When the etch step (*NH)2(*O)SiF + HF(g) + HF(g) → (*NH)(*O)SiF2···*NH2 + HF(g) (HF adding across the Si-N back bond, with a second HF as the proton's relay; NH in place of two of the site's O neighbours) on α-cristobalite SiO2(101) with 4.9 single silanols per nm² (1.63 nm² cell) is calculated with HSE06-D3(BJ)//r2SCAN+rVV10 (remark: r2SCAN+rVV10 missed its lab check on barriers; a higher saddle may lie on the way; the saddle covers only a later part of the step; the saddle covers only part of the step), the activation energy of the reverse reaction, measured from the adsorbed products is 0.37 eV.

When 1,2,4-triazole adsorbed on Co(0001), with a full layer of H in fcc hollows (coverage 1.19 per nm², intact) is calculated with r2SCAN+rVV10, the energy cost of deforming the surface to its adsorbed geometry is 0.00 eV, the adsorbate contribution to the deformation energy is 0.00 eV, the ΔE_int of the deformed adsorbate and slab is -0.41 eV and the nonlocal dispersion contribution to the adsorption energy is -0.29 eV.

We ran r2SCAN+rVV10 on initially bare W(110), after adsorbing 28.3 H per nm² (0.85 nm² cell) and found that its back-bond scission count per cell is 0.0.

When the reaction MoCl5 → MoCl4* + Cl* at a full inhibitor layer of butanethiol (bound by BuSH + OH* → C4H9S* + H2O; 3.1 per nm²) on amorphous Ta2O5 with 4.7 OH per nm² (1.27 nm² cell) is calculated with HSE06-D3(BJ)//r2SCAN+rVV10 (remark: not checked against measurements; one patch of a glass that a learned potential made; other bonds change too; the slab has a lower form), the ΔE_rxn (separated reactants → adsorbed products) is -1.50 eV.

We ran harmonic transition-state theory on optB88-vdW//rev-vdW-DF2 on the reaction Ru(EtCp)(dmpd)* → Ru(CH3C(CH2)CC(CH2)CH3)(EtCp)* + H* on Ru(10-11) (dmpd: 2,4-dimethylpentadienyl) (remark: the same calculation in rev-vdW-DF2 missed its lab check on barriers) and found that its 200 °C forward rate constant, log10(k/s⁻¹) is 5.6, its 300 °C forward rate constant, log10(k/s⁻¹) is 7.1, its 400 °C forward rate constant, log10(k/s⁻¹) is 8.2, its log10(k_rev/s⁻¹) at 300 °C, per site at unit coverages is -19.6 and its log10 of the reaction probability per incident gas molecule at 300 °C is 0.0.

When H atom transfer from adsorbed CHCHCHCHCH to the Si-terminated NbSi₂(101̄2) surface, leaving CHCHCHCCH* is calculated with rev-vdW-DF2 (remark: this method missed its lab check), the activation energy (E_a) relative to the adsorbed reactant state is 0.75 eV.

We ran HSE06+rVV10 on r2SCAN+rVV10 geometries on one Sn atom on an unsupported 1H-MoS₂ monolayer in which a single Mo is replaced with Nb (landing site, 81 atoms in the sheet supercell) and found that its energy of the highest occupied state referenced to the atom-side vacuum level is -4.93 eV and its LUMO energy referenced to vacuum at the atom-bearing face is -3.88 eV.

When Si-terminated HfSi(210) (lattice constants b < c < a) with adsorbed H₂ is calculated with RPBE//rev-vdW-DF2 (remark: the same calculation in rev-vdW-DF2 missed its lab check on binding energies), the Gibbs adsorption energy within the harmonic approximation at 200 °C and 10 Pa is 0.79 eV, the Gibbs adsorption energy within the harmonic approximation at 300 °C and 10 Pa is 0.98 eV and the Gibbs adsorption energy within the harmonic approximation at 400 °C and 10 Pa is 1.17 eV.